Simulation summary

| compound | symmetry | system | method | remark | result |
|---|---|---|---|---|---|
| Cl on the Ni sublattice at the Σ5 (310)[001] symmetric tilt GB of NiSi<sub>2</sub> with the fluorite structure | - | one impurity atom per 0.92 nm² | RPBE | not checked against measurements; a lower, rearranged form isn't counted; the fracture surfaces are metastable; the cut leaves faces that lie above the crystal's plain ones | Δ(2γ_int) per solute atom in the Rice-Wang model, solute at its most stable site on either fracture surface (negative = embrittling) -3.43 eV |
| C | Fd-3m | vacancy of C next to interstitial H, charge -1, spin 1, about C3v symmetry, nucleus: H with 1 C at 1.07 Å, part of the defect, 1.95 Å from the atom with the most spin | PBEsol on HSE06 geometries | - | isotropic component of the ¹H hyperfine tensor 0.05 MHz; ¹H anisotropic hyperfine constant b (A∥ = a + 2b) -0.25 MHz; Voronoi spin population of the atom 0.097 electrons |